[PBE] rhombohedral ordered In₀.₂Al₀.₈P in No. 160, uniaxially strained by -3% along [0001], zero transverse strain: electron band mass = 0.35 m_0
[PBE] MgCdZn2S4 in P3m1, +1.5% uniaxial strain along [11-20], other dimensions held: electron band mass = 0.17 m_0
[PBE] monoclinic ordered Cd₂Sn₀.₅Si₀.₅O₄ in No. 10: electron band mass = 0.15 m_0
[r²SCAN] triclinic Ge1 O6 Si1 Sn1 in No. 1: electron band mass = 0.48 m_0
[PBEsol] rhombohedral O14 Sn1 Ti3 Y4 in No. 166, shear strain of +1.5% between the [1-100] and [11-20] directions: electron band mass = 1.51 m_0
[PBEsol] In3GaSe3S, sheet, -1.5% biaxial strain in its plane: electron band mass = 0.19 m_0
[GLLB-SC] trigonal ordered Cd₀.₅Mg₀.₅Te in No. 156, -1.6% biaxial strain parallel to (0001): electron band mass = 0.15 m_0
[r²SCAN] monoclinic ordered In₀.₅GaAl₀.₅O₃ in No. 8, +1% [010] uniaxial strain: electron band mass = 0.28 m_0
[PBE] cubic ordered Hg₀.₅Zn₀.₅In₂O₄ in No. 216: electron band mass = 0.11 m_0
[PBEsol] trigonal ordered Cd₀.₅Zn₀.₅S₀.₅Se₀.₅ in No. 156, uniaxially strained by +3.6% along [0001], zero transverse strain: electron band mass = 0.08 m_0
[PBEsol] cubic ordered Mg₀.₅Cd₀.₅In₂O₄ in No. 216: electron band mass = 0.20 m_0
[r²SCAN] orthorhombic ordered Si₀.₁Ge₀.₉ in No. 44 (remark: doubtful): electron band mass = 0.13 m_0